DFT results

Mg2In3Te5 [Immm] by r2SCAN+rVV10 => width of the hyperbolic energy window 0.19 eV, CIELAB chroma C*ab 6, lightness L* 71, a* (redness/greenness) -6, b* value 0.00, smallest principal plasma frequency ħω_p 2.77 eV
YPoSe [No. 71] by r2SCAN+rVV10 => width of the hyperbolic energy window 1.89 eV, CIELAB chroma C*ab 12, lightness L* 67, a* (redness/greenness) 7, b* value 10, smallest principal plasma frequency ħω_p 0.33 eV
NaLiIn2 [No. 123] by r2SCAN+rVV10 => width of the hyperbolic energy window 0.25 eV, CIELAB chroma C*ab 12, lightness L* 88, a* (redness/greenness) 11, b* value 2, smallest principal plasma frequency ħω_p 6.36 eV
MgIr2Al2 [I4/mmm] by r2SCAN+rVV10 => width of the hyperbolic energy window 0.00 eV, CIELAB chroma C*ab 3, lightness L* 73, a* (redness/greenness) -1, b* value -3, smallest principal plasma frequency ħω_p 1.32 eV
BaCu5AgP2 [P4/mmm] by r2SCAN+rVV10 => width of the hyperbolic energy window 0.00 eV, CIELAB chroma C*ab 9, lightness L* 74, a* (redness/greenness) -3, b* value 8, smallest principal plasma frequency ħω_p 3.75 eV
KCuP3 [No. 65] by r2SCAN => width of the hyperbolic energy window 0.00 eV, CIELAB chroma C*ab 17, lightness L* 45, a* (redness/greenness) 12, b* value -12, integrated solar absorptance A_sol of an optically flat surface 75 %
LiRhIn2 [Fm-3m] by r2SCAN => width of the hyperbolic energy window 0.00 eV, CIELAB chroma C*ab 5, lightness L* 70, a* (redness/greenness) 3, b* value -4, smallest principal plasma frequency ħω_p 7.14 eV
Y2TlGe2 [No. 127] by r2SCAN => width of the hyperbolic energy window 0.00 eV, CIELAB chroma C*ab 4, lightness L* 78, a* (redness/greenness) 0.00, b* value 4, smallest principal plasma frequency ħω_p 3.40 eV
Zr6RuTe2 [No. 189] by r2SCAN+rVV10 => width of the hyperbolic energy window 0.00 eV, CIELAB chroma C*ab 3, lightness L* 79, a* (redness/greenness) 0.00, b* value 3, smallest principal plasma frequency ħω_p 2.17 eV
Lu3N2 [No. 166] by r2SCAN => width of the hyperbolic energy window 0.00 eV, CIELAB chroma C*ab 12, lightness L* 58, a* (redness/greenness) 8, b* value 9, smallest principal plasma frequency ħω_p 2.23 eV
Ca2MgAl2 [Immm] by r2SCAN => width of the hyperbolic energy window 0.00 eV, CIELAB chroma C*ab 7, lightness L* 85, a* (redness/greenness) 2, b* value 7, smallest principal plasma frequency ħω_p 3.12 eV
In2SbTe [No. 123] by r2SCAN+rVV10 => width of the hyperbolic energy window 0.00 eV, CIELAB chroma C*ab 3, lightness L* 83, a* (redness/greenness) -3, b* value -1, smallest principal plasma frequency ħω_p 5.85 eV
CaNi2Ge2 [No. 139] by r2SCAN => width of the hyperbolic energy window 0.00 eV, CIELAB chroma C*ab 6, lightness L* 68, a* (redness/greenness) 5, smallest principal plasma frequency ħω_p 5.30 eV, plasmonic figure of merit −ε′/ε″ at 633 nm 0.20
Mg3PdAl5 [No. 189] by r2SCAN => width of the hyperbolic energy window 0.00 eV, CIELAB chroma C*ab 1, lightness L* 89, a* (redness/greenness) 0.00, b* value -1, smallest principal plasma frequency ħω_p 4.17 eV
SrSb [No. 194] by r2SCAN => width of the hyperbolic energy window 1.52 eV, CIELAB chroma C*ab 6, lightness L* 68, a* (redness/greenness) -5, b* value -4, smallest principal plasma frequency ħω_p 0.95 eV
CaZn2 [Imma] by r2SCAN => width of the hyperbolic energy window 0.00 eV, CIELAB chroma C*ab 3, lightness L* 86, a* (redness/greenness) 0.00, b* value 3, smallest principal plasma frequency ħω_p 4.20 eV
Zr2PtGa2 [No. 127] by r2SCAN => width of the hyperbolic energy window 0.00 eV, CIELAB chroma C*ab 2, lightness L* 76, a* (redness/greenness) -1, b* value -1, smallest principal plasma frequency ħω_p 2.03 eV
Hf2CN [No. 166] by r2SCAN => width of the hyperbolic energy window 0.00 eV, CIELAB chroma C*ab 33, lightness L* 64, a* (redness/greenness) 20, b* value 26, smallest principal plasma frequency ħω_p 6.65 eV
LuNiGe2 [No. 63] by r2SCAN => width of the hyperbolic energy window 0.00 eV, CIELAB chroma C*ab 1, lightness L* 75, a* (redness/greenness) 0.00, b* value 1, smallest principal plasma frequency ħω_p 3.63 eV
NaGa4 [No. 139] by r2SCAN => width of the hyperbolic energy window 0.06 eV, CIELAB chroma C*ab 2, lightness L* 82, a* (redness/greenness) 1, b* value -2, smallest principal plasma frequency ħω_p 2.91 eV
ZrOsSi [Pnma] by r2SCAN => width of the hyperbolic energy window 0.00 eV, CIELAB chroma C*ab 1, lightness L* 75, a* (redness/greenness) 1, b* value 1, integrated solar absorptance A_sol of an optically flat surface 50 %
Tl5O2 [No. 160] by r2SCAN => width of the hyperbolic energy window 0.00 eV, CIELAB chroma C*ab 7, lightness L* 64, a* (redness/greenness) 3, b* value -6, smallest principal plasma frequency ħω_p 2.11 eV
ScPt2Al [No. 194] by r2SCAN => width of the hyperbolic energy window 0.00 eV, CIELAB chroma C*ab 7, lightness L* 73, a* (redness/greenness) 7, b* value 1, smallest principal plasma frequency ħω_p 3.85 eV
ScNi2Si3 [No. 139] by r2SCAN => width of the hyperbolic energy window 0.00 eV, CIELAB chroma C*ab 3, lightness L* 74, a* (redness/greenness) 3, b* value 2, smallest principal plasma frequency ħω_p 2.43 eV